First-principles data

With r2SCAN+rVV10, we obtain for MoCl5 adsorbed on a full inhibitor layer of phenylphosphonic acid (bound by PhPO3H2 → PC6H6O3* + ½ H2; 4.5 per nm²) on pristine TiN(100) (surface cell area 1.78 nm²) (remark: the adsorbed precursor is ionized, so this holds only at about one per cell) a smallest separation between an Cl atom of the molecule and an H atom of an inhibitor of 2.61 Å, a height of the precursor Mo atom above the topmost heavy atom of the undisturbed layer of 2.7 Å and a net QTAIM (Bader) charge of the adsorbed species of -0.81 e.
Calculations on trichloro(cyclopentadienyl)hafnium adsorbed on a full inhibitor layer of (dimethylamino)trimethylsilane (bound by SiMe3(NMe2) → SiC5H14N* + ½ H2; 2.0 per nm²) on bare W(110) slab (surface cell area 1.48 nm²) with r2SCAN+rVV10 yield a smallest separation between an Cl atom of the molecule and an H atom of an inhibitor of 2.84 Å, a height of the precursor Hf atom above the topmost heavy atom of the undisturbed layer of 2.4 Å and a net QTAIM (Bader) charge of the adsorbed species of -0.01 e.
Calculations on HfCl4 adsorbed on a full inhibitor layer of phenylphosphonic acid (bound by PhPO3H2 + OH* → PC6H5O3* + H* + H2O; 3.3 per nm²) on amorphous HfO2 with 6.7 OH per nm² (1.19 nm² cell) with r2SCAN+rVV10 (remark: it binds more strongly between the inhibitors; one patch of a glass that a learned potential made) yield a smallest separation between an Cl atom of the molecule and an H atom of an inhibitor of 2.35 Å, a smallest separation between an Hf atom of the molecule and an C atom of an inhibitor of 2.80 Å, a smallest separation between an Hf atom of the molecule and an O atom of an inhibitor of 2.19 Å, a height of the precursor Hf atom above the topmost heavy atom of the undisturbed layer of -1.8 Å and a net QTAIM (Bader) charge of the adsorbed species of -0.12 e.